First-principles data

[HSE] Y2Se3 [C2/m]: theoretical energy gap = 2.0 eV